compound; space group; case; functional; result
InNiRhMg; F4̄3m; -; rVV10; "average DOS within approximately ±0.2 eV of the Fermi level 0.591 states/eV per atom; average Fermi velocity 4.374 10⁵ m/s"
TiTaC₂; Pmmn; -; r2SCAN+SOC; average DOS within approximately ±0.2 eV of the Fermi level 0.268 states/eV per atom
Nb₃C; Cmcm; -; PBEsol; "average DOS within approximately ±0.2 eV of the Fermi level 0.481 states/eV per atom; shear modulus (VRH average) 106.9 GPa; isotropic Young's modulus in the Voigt–Reuss–Hill (VRH) scheme 277.7 GPa; ν_VRH 0.298; polycrystalline longitudinal sound velocity 6.597 km/s; polycrystalline shear wave velocity 3.535 km/s"
ZnNb₂C; P6₃/mmc; +2% biaxial strain parallel to (101̄0); WC; "average DOS within approximately ±0.2 eV of the Fermi level 0.375 states/eV per atom; strain energy Es 10.80 meV atom⁻¹; mean in-plane stress σ∥ (positive = tensile) 5.815 GPa"
Zn₃MgSr; I4̄m2; -; AM05+SOC; average DOS within approximately ±0.2 eV of the Fermi level 0.549 states/eV per atom
Zn₂MgGe₃; Cmmm; -; PBEsol+D3(BJ); average DOS within approximately ±0.2 eV of the Fermi level 0.360 states/eV per atom
AgF; P6₃/mmc; +2.4% biaxial strain parallel to (0001); PBEsol; "average DOS within approximately ±0.2 eV of the Fermi level 0.400 states/eV per atom; average Fermi velocity 1.333 10⁵ m/s; strain energy Es 2.634 meV atom⁻¹; mean in-plane stress σ∥ (positive = tensile) 1.164 GPa"
W₃Ge₄Si₂; C222; -; SCAN; average DOS within approximately ±0.2 eV of the Fermi level 0.128 states/eV per atom